Calculated properties

Formula; Space group; System; Functional; Bader charge of S [e]; Shortest S-Ti distance [Å]; Height of S above the outermost host atom [Å]
TiN; Fm-3m, #225; decohesion at a (100) layer of sulfur atoms substituting for nitrogen, S sheet, 2.79 per nm² or 1 per 4 primitive cells of the plane, charge-balanced cell, cut between atomic planes 2.12 Å apart, Ti and N outermost on either side, post-cleavage relaxed surface with S; r2SCAN; -1.27; 2.529; 1.12